{"compound": "Na4GaCl5", "space_group": "C2/m, no. 12", "method": "PET-MAD-S 1.6 (machine-learned potential)", "K0 [GPa]": 25}
{"compound": "Ta3TiCN3", "space_group": "P4mm, no. 99", "method": "PET-OMAD-S (machine-learned potential)", "K0 [GPa]": 292}
{"compound": "Ti3Ta3Si4", "space_group": "Amm2", "method": "PET-OMAD-S (machine-learned potential)", "K0 [GPa]": 173}
{"compound": "CsClF2", "space_group": "C2/m", "method": "r²SCAN", "K0 [GPa]": 10}
{"compound": "Cd3ZnTe2S2", "space_group": "Pmm2", "method": "PBEsol", "K0 [GPa]": 52}
{"compound": "FrScSe2", "space_group": "R-3m, no. 166", "method": "HISS", "K0 [GPa]": 44}
{"compound": "Bi4P2Se3", "space_group": "P-3m1, no. 164", "method": "PET-MAD-S 1.6+D3(BJ) (machine-learned potential)", "K0 [GPa]": 44}
{"compound": "Rb2SnH6", "space_group": "Fm-3m, no. 225", "method": "PET-OMat-S (machine-learned potential)", "K0 [GPa]": 12}